DFT results

HSE06 on r²SCAN geometries run on low-density amorphous structure of InGaZnO₄ at 4.75 grams per cubic centimetre, O atom (of a hydroxyl; neighbours In at 2.24 Å (which has 6 O), In at 2.25 Å (6 O), In at 2.25 Å (5 O); H at 0.977 Å; 0.98 Å from the defect) at interstitial H (charge +1; as a hydroxyl; nearest metals In at 2.8 Å, In at 2.8 Å, Ga at 2.8 Å, In at 2.9 Å and Ga at 2.9 Å) (remark: such values missed their lab check; a learned potential made the glass) finished: ¹⁷O quadrupolar coupling constant C_Q = -5.45 MHz, quadrupolar asymmetry parameter ηQ = 0.38
scalar-relativistic r²SCAN run on pair of neutral Sn and Os atoms in vacuum, lowest-lying state found, unrestricted orbitals finished: net number of unpaired electrons at 1.8 Å = 2, net number of unpaired electrons at 2 Å = 2, net number of unpaired electrons at 2.2 Å = 2
transition-state theory on r²SCAN+rVV10 run on bare (100) face of TiN, reaction Ru(dmbd)(CO)3 → Ru(CO)3* + dmbd* (Ru(dmbd)(CO)3 = tricarbonyl(2,3-dimethylbutadiene)ruthenium) at a full inhibitor layer of trimethoxy(propyl)silane (bound by Si(nPr)(OMe)3 → SiC5H13O2* + CH3O*; 1.7 per nm²), less one molecule per cell,, 1.78 nm² surface unit cell, gas-phase pressure of 10 Pa (remark: not checked against measurements; an unconfirmed saddle; its electronic state is in doubt; with estimated vibrations) finished: log10 of the reverse rate constant in s⁻¹ at 250 °C = -3.3
r²SCAN+rVV10 run on pristine bixbyite In₂O₃(111), etch step HCl(g) → Cl (on 2 In) + H (on 1 O) (HCl splitting its H-Cl bond, starting over In and O), A_cell = 1.78 nm² finished: change in zero-point energy from the separated reactants to the product = 0.15 eV
ωB97M-V//r²SCAN+rVV10 run on SiO₂ (amorphous, dried, strained exposed Si, 1.4 free OH/nm²), reaction GeH4 → GeH3* + H* (with the H going to the surface's O, opening one of the surface's Si-O bonds), in-plane cell area 1.45 nm² (remark: not checked against measurements; one patch of a glass that a learned potential made; the slab has a lower form) finished: final-state energy with products adsorbed, relative to reactants at infinite separation = -1.08 eV
r²SCAN+rVV10 run on amorphous Si₅₂N₅₆H₁₆ (a model of Si-rich SiN:H at 13 at.% H concentration), reaction Si-N + H2 → Si-H + H-N of one molecule with one Si-N bond, at one 1.79 Å bond picked for a low product, with the attacked Si bonded to 3 N and 1 Si, and the leaving N to 3 Si at angles of 111° and 128° to the bond, with the molecule beside it, before it reacts (remark: the glass is a bond-switching model) finished: Bader charge on Si at the site of attack = 1.92 e, atoms-in-molecules (AIM) net charge of the leaving nitrogen = -2.28 e, q_Bader(attacking H of the molecule) = -0.04 e, QTAIM charge of the transferred H atom = 0.02 e
transition-state theory on r²SCAN+rVV10 run on amorphous Si₃N₄ with surface densities of 4.3 NH₂ and 4.3 NH per nm², reaction N-H* + MoCl5 → N-MoCl4* + HCl at a full inhibitor layer of CF3COOH (bound by CF3COOH + NH2* → C2O2F3* + NH3; 3.4 per nm²), less one molecule per cell,, 1.16 nm² surface unit cell, gas-phase pressure of 10 Pa (remark: not checked against measurements; its edge-sharing tetrahedra may be unusually reactive; one patch of a glass that a learned potential made; the slab has a lower form; with estimated vibrations) finished: Ea(from adsorbed state, 400 °C) in the Arrhenius rate law = 1.30 eV, log10 of the attempt frequency for reaction from the adsorbed state in s⁻¹ at 400 °C = 13.2, log10 of the first-order rate constant for reaction of the adsorbed species, in s⁻¹, at 400 °C = 3.4, log10 of the reverse rate constant in s⁻¹ at 400 °C = 12.2, log10 of the reactive sticking coefficient at 400 °C = -6.3
scalar-relativistic Hartree-Fock run on pair of neutral N and S atoms in vacuum, lowest state found, head-on (180° c.m. scattering), c.m. energies (remark: not checked against measurements) finished: distance of closest approach at 1 eV = 1.236 Å, distance of closest approach at 3 eV = 1.195 Å, distance of closest approach at 10 eV = 1.082 Å, distance of closest approach at 30 eV = 0.936 Å, distance of closest approach at 100 eV = 0.737 Å, distance of closest approach at 300 eV = 0.508 Å
DFT (PBEsol) run on WSi2 in I4/mmm, C11b structure, in shear on (011) along [100], other stresses relaxed finished: τ_true at shear strain γ = 1.4% = 2.99 GPa, τ_true at shear strain γ = 3.5% = 7.41 GPa, τ_true at shear strain γ = 7% = 14.4 GPa, τ_true at shear strain γ = 10.5% = 20.7 GPa, τ_true at shear strain γ = 14% = 25.5 GPa
r²SCAN+rVV10 with HSE06 band edges run on α-GeTe in R3m, Mo on Ge's site, in the growth that favours it most, with chemical potentials relative to the elements of -0.75 eV for Mo and 0 eV for Ge (remark: not checked against measurements) finished: E_f(q = +1, EF = E_VBM) = 1.43 eV, energy of defect formation with the Fermi level at the gap centre = 1.79 eV
r²SCAN+rVV10 run on pseudomorphic Nb on Pd(100), 1 monolayer (remark: the slab's magnetism may be an artefact) finished: surface work function = 4.84 eV, minimum interatomic distance between the first monolayer and substrate Pd = 2.78 Å, net atomic charge from Bader analysis, per first-layer atom = 0.48 e, unsigned Hirshfeld spin moment per atom in the outermost layer = 0.15 Bohr magnetons, top-layer εd relative to EF = 0.60 eV
ωB97M-V//ωB97X-D3(BJ) run on gas-phase dissociation SnCp2⁺ (rearranged) → SnCp⁺ + Cp (remark: not checked against measurements) finished: dissociation energy (T = 0 K) = 0.58 eV
r2SCAN meta-GGA run on amorphous In-Ga-Zn oxide (In:Ga:Zn = 5:1:3), In atom (bonded to 5 O; 3.45 Å from the defect) at interstitial H (charge -1; as H on metal; nearest metals In at 1.8 Å, Ga at 2.0 Å, Ga at 2.6 Å, Zn at 2.8 Å and In at 3.4 Å) (remark: such values missed their lab check, which had only other elements; a learned potential made the glass; usually not the lowest form at this charge; the sign means little, as η is near 1) finished: ¹¹⁵In nuclear quadrupole coupling constant (C_Q) = -149 MHz, quadrupolar asymmetry parameter ηQ = 0.97
r2SCAN meta-GGA run on diamond cubic silicon, nearest-neighbor C_Si–Coᵢ pair, charge 0, C2v symmetry, local vibrational mode: the highest of 3 found about its light atoms (remark: further local modes may be missing) finished: proportion of the vibrational mode's kinetic energy localised on the carbon of the defect = 0.82, kinetic energy distribution (KED) fraction for one silicon atom 1.98 Å from the defect's carbon = 0.09, kinetic energy fraction of the mode localized on the larger contributor of the 2 Si neighbors at 1.99 Å from the defect C = 0.03, squared amplitude of the normalised mass-weighted eigenvector on a Si atom 1.99 Å from the defect C, smaller of 2 such values = 0.03, angle between ⟨111⟩ and the displacement of the defect C atom = 17 °
scalar-relativistic MP2 run on pair of neutral Cu and Pt atoms in vacuum, zero of energy at infinitely separated atoms, lowest electronic state obtained (remark: not checked against measurements; lacks spin-orbit coupling, which matters here; less sure, as one determinant describes the pair poorly) finished: pair potential V(r) at r = 1.3 Å = 38.45 eV, pair potential V(r) at r = 1.4 Å = 22.96 eV
CCSD(T)//ωB97X-D3(BJ) run on gas-phase dissociative electron attachment e⁻ + tBuF → CH3CFCH3 + CH3⁻, parent molecule: tert-butyl fluoride (remark: not checked against measurements) finished: thermochemical onset at 0 K = 3.80 eV
r²SCAN+rVV10 run on amorphous Al2O3, one Ne atom, at one cell's lowest site, centred 2.58 Å from the nearest atom of the undisturbed glass, closest contact Ne to O 2.65 Å (remark: not checked against measurements; a learned potential made the glass) finished: E_sol (vs. free gas, < 0 if bound) = 0.00 eV, zero-point vibrational energy (ZPVE) correction to the solution energy = 0.03 eV
HSE06 on r²SCAN+rVV10 geometries run on Hf₀.₅Zr₀.₅O₂ (polar orthorhombic Pca2₁) doped with Ca on 3.12% of the cation sublattice and charge-balanced by vacancies on 1.56% of O sites, biaxially strained (-3%) (111) film, single Zr₁₆Hf₁₅CaO₆₃ SQS, coherent polarization reversal by exchange of the polar and nonpolar spacer layers finished: computed VBM–CBM gap (at the transition state) = 5.2 eV
r²SCAN-D4//ωB97X-D3(BJ) run on the gas-phase abstraction Si2H6 + H → SiH3SiH2 + H2 finished: enthalpy of reaction at 298 K = -73.6 kJ/mol
ωB97M-V//ωB97X-D3(BJ) run on gas-phase dissociative ionization e⁻ + GeH2(iBu) → GeH(iBu) + H⁺ + 2 e⁻ (remark: not checked against measurements) finished: thermochemical onset at 0 K = 15.76 eV
HSE06 + Boltzmann transport with a constant mean free path run on Lu₂Ni₃Si₅ in Ibam, crystal structure from r2SCAN, cell edges c, a, b in order of increasing length (remark: not checked against measurements) finished: three-axis-averaged transverse orbital Δρ/ρ(0) at Bℓ = 100 T nm (ℓ the mean free path) = 4.3 %, three-axis-averaged transverse orbital Δρ/ρ(0) at Bℓ = 1000 T nm (ℓ the mean free path) = 92 %, longitudinal orbital MR ratio [ρ(B) − ρ(0)]/ρ(0) at Bℓ = 100 T nm, three-axis mean = 2.0 %, longitudinal orbital MR ratio [ρ(B) − ρ(0)]/ρ(0) at Bℓ = 1000 T nm, three-axis mean = 34 %
r2SCAN meta-GGA run on Ru in P63/mmc, Br migration by the interstitial mechanism, at the highest saddle for diffusion within the (001) plane, Br next to 7 Ru (remark: rough, from a coarse k-mesh) finished: defect relaxation volume = 26.6 Å^3
r2SCAN meta-GGA run on wurtzite AlN in P63mc, As on Al's site, in its lowest form at each charge (remark: not checked against measurements) finished: (0/+2) defect level above the top of the valence band = 2.63 eV, pressure coefficient of ε(+2/0) − EV = 19 meV/GPa, pressure coefficient of EC − ε(+2/0) = 23 meV/GPa
transition-state theory on ωB97M-V//PBE0-D3(BJ) run on gas-phase reaction Cu(dmap)2 + HF → CuF(dmap) + Hdmap, dmap: 1-dimethylamino-2-propoxo (remark: not checked against measurements; the saddle lies below the separated products; the reactants first form a complex; the barrier from the reactants' complex may be much higher) finished: lg(k′/s⁻¹) at 200 °C and 100 Pa coreactant partial pressure, pseudo-first-order = 5.4, lg(k′/s⁻¹) at 300 °C and 100 Pa coreactant partial pressure, pseudo-first-order = 6.3, lg(k′/s⁻¹) at 400 °C and 100 Pa coreactant partial pressure, pseudo-first-order = 6.8